| Formula | Case | Method | Remark | Result |
|---|---|---|---|---|
| adlayer of tmm on Ru/Si-terminated CsCl-type RuSi(110) | 0.97 nm² cell, tmm: trimethylenemethane | rev-vdW-DF2 | not checked against measurements; the surface itself rearranges; a forced packing, past saturation | mean reaction energy per adsorbate for forming the adlayer from CH4(g) and H2(g), at 6.2 nm⁻² 5.65 eV |
| (100) facet of CoSi, Co/Si-terminated, with adsorbed CH3O | 1.17 nm² surface supercell | r2SCAN+rVV10//rev-vdW-DF2 | not checked against measurements; the surface itself rearranges; at best metastable in rev-vdW-DF2; the energy of spin polarization is rev-vdW-DF2's; the slab's lower magnetic state isn't used | adlayer energy of formation normalized per adsorbate, 8.5 adsorbates per nm², reference gases CH4, H2O and H2 0.48 eV; adlayer energy of formation normalized per adsorbate, 10.2 adsorbates per nm², reference gases CH4, H2O and H2 0.72 eV; adlayer energy of formation normalized per adsorbate, 11.1 adsorbates per nm², reference gases CH4, H2O and H2 0.88 eV |
| OH(ads) on Ni(111) | 0.85 nm² surface supercell | optB88-vdW//rev-vdW-DF2 | not checked against measurements; at best metastable in rev-vdW-DF2 | mean reaction energy per adsorbate for forming the adlayer from H2O(g) and H2(g), at 14.2 nm⁻² 0.06 eV; mean reaction energy per adsorbate for forming the adlayer from H2O(g) and H2(g), at 15.3 nm⁻² 0.18 eV |
| an adlayer of atomic N on Si/Ti-terminated C54-TiSi2(131) (axes a < b < c) | 1.11 nm² cell | optB88-vdW//rev-vdW-DF2 | not checked against measurements | ΔEf per adsorbate at 0.9 nm^-2 vs. N2(g), mean -1.67 eV; ΔEf per adsorbate at 3.6 nm^-2 vs. N2(g), mean -1.48 eV |
| adlayer of NiCp on Ni-terminated δ-Ni2Si(100) (axes b < a < c) | 1.05 nm² surface supercell | RPBE//rev-vdW-DF2 | not checked against measurements; lies above a mixture of thinner and denser layers in rev-vdW-DF2 | ΔEf per adsorbate at 2.9 nm^-2 vs. Ni(s), CH4(g), H2(g), mean 6.42 eV |
| (110) facet of NiAl, Al/Ni-terminated, with adsorbed CH3CH(CH2)CH3 | 0.94 nm² surface supercell | r2SCAN+rVV10//rev-vdW-DF2 | not checked against measurements; the surface itself rearranges; at best metastable in rev-vdW-DF2; a forced packing, past saturation | mean reaction energy per adsorbate for forming the adlayer from CH4(g) and H2(g), at 7.5 nm⁻² 4.87 eV |
| an adlayer of atomic O on Si-terminated ZrSi2(021) (axes c < a < b) | 0.92 nm² cell | RPBE//rev-vdW-DF2 | not checked against measurements; the surface itself rearranges; may be far too high, as forms that rebuild the surface were set aside | ΔEf per adsorbate at 15.3 nm^-2 vs. O2(g), mean -3.31 eV; ΔEf per adsorbate at 17.5 nm^-2 vs. O2(g), mean -3.29 eV |
| an adlayer of atomic C on Si-terminated IrSi(011) (axes b < a < c) | 1.57 nm² cell | r2SCAN+rVV10//rev-vdW-DF2 | not checked against measurements; the surface itself rearranges; at best metastable in rev-vdW-DF2 | mean reaction energy per adsorbate for forming the adlayer from CH4(g) and H2(g), at 10.2 nm⁻² 3.15 eV; mean reaction energy per adsorbate for forming the adlayer from CH4(g) and H2(g), at 10.8 nm⁻² 3.16 eV; mean reaction energy per adsorbate for forming the adlayer from CH4(g) and H2(g), at 11.4 nm⁻² 3.22 eV |
| an adlayer of CN on Si-terminated HfSi(210) (axes b < c < a) | 1.07 nm² cell | rev-vdW-DF2 | not checked against measurements; at best metastable in rev-vdW-DF2 | adlayer energy of formation normalized per adsorbate, 7.5 adsorbates per nm², reference gases CH4, NH3 and H2 2.40 eV |
| SiCl(ads) on Rh(211) | 1.07 nm² surface supercell | rev-vdW-DF2 | the surface itself rearranges; a forced packing, past saturation | adlayer energy of formation normalized per adsorbate, 12.2 adsorbates per nm², reference gases SiH4, HCl and H2 -2.26 eV |
| CH2CHCH2 adsorbate layer on Si-terminated PtSi(011), indexed with b < a < c | 1.58 nm² surface supercell | optB88-vdW//rev-vdW-DF2 | not checked against measurements; the surface itself rearranges | mean reaction energy per adsorbate for forming the adlayer from CH4(g) and H2(g), at 7.6 nm⁻² 2.81 eV |
| atomic Br adlayer on Mo(321) | 1.11 nm² surface supercell | r2SCAN+rVV10//rev-vdW-DF2 | - | ΔEf per adsorbate at 0.9 nm^-2 vs. Br2(g), mean -3.31 eV; ΔEf per adsorbate at 2.7 nm^-2 vs. Br2(g), mean -3.37 eV; ΔEf per adsorbate at 4.5 nm^-2 vs. Br2(g), mean -3.19 eV; ΔEf per adsorbate at 5.4 nm^-2 vs. Br2(g), mean -3.14 eV; ΔEf per adsorbate at 6.3 nm^-2 vs. Br2(g), mean -3.04 eV; ΔEf per adsorbate at 7.2 nm^-2 vs. Br2(g), mean -2.94 eV |
| an adlayer of SiF on Ir(211) | 1.09 nm² cell | rev-vdW-DF2 | - | adlayer energy of formation normalized per adsorbate, 11.0 adsorbates per nm², reference gases HF, SiH4 and H2 -2.98 eV |
| adlayer of EtCp on Ru(10-11) | 1.59 nm² surface supercell | rev-vdW-DF2 | not checked against measurements; a forced packing, past saturation | mean reaction energy per adsorbate for forming the adlayer from CH4(g) and H2(g), at 4.4 nm⁻² 6.43 eV |
| an adlayer of atomic H on W(110) | 1.14 nm² cell | RPBE//rev-vdW-DF2 | - | ΔEf per adsorbate at 16.7 nm^-2 vs. H2(g), mean -0.53 eV; ΔEf per adsorbate at 22.0 nm^-2 vs. H2(g), mean -0.38 eV; ΔEf per adsorbate at 23.7 nm^-2 vs. H2(g), mean -0.32 eV |
| an adlayer of OH on Pt(111) | 1.29 nm² cell | optB88-vdW//rev-vdW-DF2 | at best metastable in rev-vdW-DF2 | mean reaction energy per adsorbate for forming the adlayer from H2O(g) and H2(g), at 7.0 nm⁻² 0.42 eV; mean reaction energy per adsorbate for forming the adlayer from H2O(g) and H2(g), at 15.5 nm⁻² 0.56 eV |